When NiHCl on Al/Ni-terminated NiAl(110) is calculated with rev-vdW-DF2, the shortest bond from adsorbate Ni to surface Al is 2.31 Å, the shortest bond from adsorbate Ni to surface Ni is 2.48 Å, the shortest bond from adsorbate Cl to surface Ni is 2.42 Å, the shortest bond from adsorbate H to surface Ni is 1.63 Å, the Ni-Cl bond length within the adsorbate is 2.14 Å and the Ni-H bond length within the adsorbate is 1.58 Å.